Crystal; Symmetry; Case; Method; Remark; ΔE_sub [eV]
NaCl-type stannous selenide; -; B on the Sn site, 1 of 16 replaced; rev-vdW-DF2; doubtful; 2.42
wurtz-stannite Cu2CdSiS4; -; Nb on the Cd site, 1 of 4 replaced; r²SCAN; -; 1.70
Y2VPO8; I-4m2; S substituting for O (next to 1 P), 1 in 24; rev-vdW-DF2; doubtful: it includes the strain energy of another functional's geometry; 4.20
Pd12Au3Sb; #123; In on the Au site (site 1 of 2), 1 of 6 replaced; vdW-DF2; doubtful: it includes the strain energy of another functional's geometry; -1.33
Na2CaSnBr6; #146; Mg on the Na site (site 2 of 2), 1 of 6 replaced; HSE06; doubtful: it includes the strain energy of another functional's geometry; 1.46
ilmenite-type zinc metatitanate; -; Pb on the Ti site, 1 of 8 replaced; HSE06; -; 8.12
GeBi2Te4; R-3m; Si substituting for Bi, 1 in 8; r2SCAN+rVV10; -; 1.27
TiMo3Se7Te; #1; S on the Se site (site 3 of 7), 1 of 14 replaced; vdW-DF-cx; doubtful: it includes the strain energy of another functional's geometry; -0.69
BaIrIn4; Pmma; Pb substituting for In (next to 2 Ir), 1 in 16; HSE06; -; 0.67
LaNb2Al4; #139; vanadium on the Nb site, 1 of 8 replaced; GGA-PBEsol; -; 0.43
Ga5Al2Sb7; P1; Pb substituting for Ga (site 1 of 3), 1 in 10; PET-OMat-S (machine-learned potential); -; 0.95
In5Ga3PAs7; #25; Zn on the Ga site (next to 3 As and 1 P), 1 of 6 replaced; r²SCAN; -; 0.69